First-principles data

| Formula | Case | Functional | Remark | Adsorbate-induced VL shift vs. the surface before adsorption [eV] |
|---|---|---|---|---|
| α-cristobalite SiO2 (101) with silanol number αOH = 4.9 nm⁻² (single silanols) | adsorbed product of the step O-AlCl2* + NH3 → O-AlCl(NH2)* + HCl (earlier: AlCl3 monomer binds at O-H and loses Cl as HCl), surface coverage 0.61 nm⁻² | r2SCAN on r2SCAN+rVV10 geometries | the product may have lower forms | -0.06 |